DFT results

HfPdCu4 [F-43m] / r2SCAN / formation energy from the elements -0.33 eV/atom
Mg6SnAl [P4/mmm] / r2SCAN / formation energy from the elements -0.06 eV/atom